* tetragonal PbRu2SnO6 in P4/mmm, tetragonal: r2SCAN density of states within about 0.2 eV of the Fermi level 0.301 states/eV per atom, spin polarisation near the Fermi level -47.14 %, largest spin moment on one atom 1.115 μB
* willemite-II trisilicon tetranitride, -1.5% (001) biaxial strain: PW91 energy relative to the unstrained cell 5.110 meV/atom, mean in-plane stress, positive in tension -5.467 GPa
* orthorhombic ScTaPt2Ga2 in Pmc2_1, orthorhombic: LDA (remark: doubtful: it includes the strain energy of another functional's geometry) energy of formation -0.75 eV per atom
* rhombohedral antimony(III) selenide in R-3m, rhombohedral: PBE+D3 energy of formation -0.26 eV per atom [measured: Sb2Se3 (orthorhombic, Pnma): formation enthalpy = -127 kJ/mol]
* ordered W0.5Mo0.5O3, ultrathin sheet, uniaxial strain εxx = +0.5%, x ∥ shortest lattice vector: HSE06 calculated band gap 2.42 eV
* rhombohedral ordered LiTa0.5Nb0.5O3 in R3, rhombohedral, -0.75% (11-20) biaxial strain: PBEsol hole mass (harmonic mean over directions) 2.173 m_e, energy relative to the unstrained cell 1.166 meV/atom, mean in-plane stress, positive in tension -2.119 GPa
* rhombohedral ordered Ge0.1Si0.9 in R3m, rhombohedral: AM05 hole mass (harmonic mean over directions) 0.197 m_e
* Na2MnNiO4 in I-4m2, -2.4% biaxial strain in the (100) plane: PET-OMat-S (machine-learned potential) energy relative to the unstrained cell 8.394 meV/atom, mean in-plane stress, positive in tension -5.623 GPa
* orthorhombic vanadium(IV) oxide in Imma, orthorhombic, alternating spin-up and spin-down (010) planes: PBEsol density 2.966 g/cm³, mean distance to the nearest neighbour 1.794 Å [measured: VO2 (P21/c): density = 4.65 g/cm³ (specific gravity)]
* tetragonal thallium indium selenide in I4/mcm, tetragonal: LDA (VWN) calculated smallest direct gap 0.206 eV [measured: smallest direct gap = 1.36 eV (TlSe type, single crystal, forbidden direct transition, extrapolated to zero pressure, optical absorption)]
* W3S5Te, ultrathin sheet: r2SCAN (remark: doubtful) ionization potential 5.23 eV
* ThCr2Si2-type LaCo2P2 in I4/mmm, spins alternating (001) planes: r2SCAN (remark: doubtful: it includes the strain energy of another functional's geometry) energy relative to the ferromagnetic start 9.51 meV per Co atom